{"compound": "Ga2BaTe4", "space_group": "I422", "system": "element: Ba", "method": "PBEsol, harmonic", "lowest optical phonon frequency at Γ (PBEsol, negative if imaginary) [cm^-1]": 27, "highest zone-centre vibrational frequency in PBEsol neglecting LO–TO splitting [cm^-1]": 227, "lowest cell-doubling zone-boundary phonon frequency from PBEsol (imaginary frequencies given as negative) [cm^-1]": 27, "largest imaginary phonon frequency from PBEsol (shown as negative, 0 if none) [cm^-1]": 0, "maximum phonon frequency (PBEsol) [cm^-1]": 230, "average phonon frequency (PBEsol) [cm^-1]": 108}
{"compound": "BiSr2Cs2As", "space_group": "P4mm", "system": "element: Sr", "method": "PBEsol, harmonic", "lowest optical phonon frequency at Γ (PBEsol, negative if imaginary) [cm^-1]": 26, "highest zone-centre vibrational frequency in PBEsol neglecting LO–TO splitting [cm^-1]": 141, "lowest cell-doubling zone-boundary phonon frequency from PBEsol (imaginary frequencies given as negative) [cm^-1]": 12, "largest imaginary phonon frequency from PBEsol (shown as negative, 0 if none) [cm^-1]": 0, "maximum phonon frequency (PBEsol) [cm^-1]": 155, "average phonon frequency (PBEsol) [cm^-1]": 76}
{"compound": "RbCsP2H4", "space_group": "Pm", "system": "element: Rb", "method": "PBEsol, harmonic", "lowest optical phonon frequency at Γ (PBEsol, negative if imaginary) [cm^-1]": 31, "highest zone-centre vibrational frequency in PBEsol neglecting LO–TO splitting [cm^-1]": 2260, "lowest cell-doubling zone-boundary phonon frequency from PBEsol (imaginary frequencies given as negative) [cm^-1]": 18, "largest imaginary phonon frequency from PBEsol (shown as negative, 0 if none) [cm^-1]": 0, "maximum phonon frequency (PBEsol) [cm^-1]": 2264, "average phonon frequency (PBEsol) [cm^-1]": 564}
{"compound": "CuNaSe", "space_group": "P4/nmm", "system": "element: Cu", "method": "PBEsol, harmonic", "lowest optical phonon frequency at Γ (PBEsol, negative if imaginary) [cm^-1]": 49, "highest zone-centre vibrational frequency in PBEsol neglecting LO–TO splitting [cm^-1]": 188, "lowest cell-doubling zone-boundary phonon frequency from PBEsol (imaginary frequencies given as negative) [cm^-1]": 31, "largest imaginary phonon frequency from PBEsol (shown as negative, 0 if none) [cm^-1]": 0, "maximum phonon frequency (PBEsol) [cm^-1]": 204, "average phonon frequency (PBEsol) [cm^-1]": 127}